{"formula": "ordered W0.5Mo0.5Ru", "sg": "P4/mmm, no. 123", "xc": "r2SCAN", "lowest zone-center optical phonon frequency (negative if imaginary) [1/cm]": 119.4}
{"formula": "MgLu2", "sg": "P6_3/mmc, no. 194", "xc": "HSE06", "lowest zone-center optical phonon frequency (negative if imaginary) [1/cm]": 19.63}
{"formula": "MnCuGdGe2", "sg": "I-4m2, no. 119", "case": "-3.6% biaxial strain in the (100) plane, other dimensions held", "xc": "PBEsol", "lowest zone-center optical phonon frequency (negative if imaginary) [1/cm]": 113.7}
{"formula": "RuCuAl4", "sg": "P4/mcc", "xc": "PBEsol", "lowest zone-center optical phonon frequency (negative if imaginary) [1/cm]": 92.56}
{"formula": "In3ZnSr2", "sg": "Cm, no. 8", "xc": "PBEsol", "lowest zone-center optical phonon frequency (negative if imaginary) [1/cm]": 64.43, "total EPC strength λ": 0.316, "electronic MFP λ_e (T = 300 K) [nm]": 8.079}
{"formula": "ordered GaP0.6Sb0.4", "sg": "R3m, no. 160", "case": "+3% biaxial strain in the (11-20) plane, other dimensions held", "xc": "PET-OMat-S (machine-learned potential)", "lowest zone-center optical phonon frequency (negative if imaginary) [1/cm]": 37.58}
{"formula": "TiNbMoCu5", "sg": "P4/mmm", "xc": "PET-OMat-S (machine-learned potential)", "lowest zone-center optical phonon frequency (negative if imaginary) [1/cm]": 128.2}
{"formula": "NbHf2Si", "sg": "P4/mmm, no. 123", "xc": "HSE06", "lowest zone-center optical phonon frequency (negative if imaginary) [1/cm]": 94.59}
{"formula": "MnP-type palladium monosilicide", "sg": "Pnma, no. 62", "case": "-3.6% uniaxial strain along [001]", "xc": "PET-OMat-S (machine-learned potential)", "lowest zone-center optical phonon frequency (negative if imaginary) [1/cm]": 77.57}
{"formula": "In2B5N6P", "sg": "R3m", "xc": "r2SCAN", "lowest zone-center optical phonon frequency (negative if imaginary) [1/cm]": 55.00}
{"formula": "Pb2CsFrF6", "sg": "Fm-3m, no. 225", "case": "-1.6% biaxial strain in the (111) plane", "xc": "PET-MAD-S 1.6 (machine-learned potential)", "lowest zone-center optical phonon frequency (negative if imaginary) [1/cm]": -55.69}
{"formula": "ordered Al0.5Ga0.5N", "sg": "R3m, no. 160", "xc": "r2SCAN", "lowest zone-center optical phonon frequency (negative if imaginary) [1/cm]": 117.8}